formula & symmetry & case & functional & remark & result \\
\hline
HgMgTe$_{4}$Zn$_{2}$ & P3m1, no. 156 & neutral $\mathrm{Vac_{Zn}}$ center (site 1 of 2), 32-atom cell, from the pure elements & DFT (PBEsol) & doubtful & energy of formation 1.97 eV \\
Al$_{2}$C$_{2}$Nb$_{3}$Zr & P3m1, no. 156 & $\mathrm{P_{C}}$ center (next to 3 Nb and 3 Zr), 1 in 8 & DFT (PBEsol) & - & electronic density of states near the Fermi level (within about 0.4 eV) 0.406 states/eV per atom \\
Ag$_{5}$Al & P4/mmm, no. 123 & neutral $\mathrm{Vac_{Al}}$ center, 24-atom cell & DFT (r2SCAN) & - & average outward displacement of the defect's nearest neighbors -0.035 angstrom; maximum host-atom displacement Δr$_{max}$ 0.059 angstrom \\
antiperovskite Ba3SnO & Pm-3m & - & MS-B86bl & - & formation energy -1.41 eV/atom \\
Al$_{2}$In$_{2}$NP$_{3}$(11$\bar{2}$0) surface & P3m1, no. 156 & 7.7 Å film & hybrid DFT (HSE06) & - & theoretical bandgap 1.93 eV \\
BNi$_{4}$Y & P6/mmm, no. 191 & - & DFT (r2SCAN) & - & lattice parameter a 4.950 angstrom; lattice parameter c 6.880 angstrom \\
Ag$_{2}$Ga$_{4}$La$_{3}$(0 1 0) surface & C2/m, no. 12 & 9.2 Å film & PET-OMat-S (machine-learned potential) & - & γ$_{surf}$ 0.94 J/m^2 \\
AuCaGaMgZn & C2, no. 5 & - & DFT (PBEsol) & - & bulk elastic modulus 58 GPa \\
CoRuSc$_{2}$(1 1 0) surface & P4/mmm, no. 123 & 11.1 Å film & optB86b-vdW & doubtful & electronic density of states near the Fermi level (within about 0.2 eV) 0.868 states/eV per atom \\
F$_{5}$SrY & C2/c, no. 15 & $\mathrm{Ti_{Y}}$ center, 1 in 4 & DFT (PBEsol) & - & net spin magnetization integrated over the cell 1 μ_B; largest on-site spin moment 0.794 μ_B \\
CoIn$_{2}$Sc$_{3}$(1 1 0) surface & P4/mmm, no. 123 & 9.0 Å film & vdW-DF2 & - & electronic density of states near the Fermi level (within about 0.2 eV) 0.873 states/eV per atom; largest on-site spin moment 0.888 μ_B \\
Be$_{2}$CdSe$_{3}$ & Fdd2, no. 43 & - & DFT (r2SCAN) & - & effective mass of electrons 0.22 m_e \\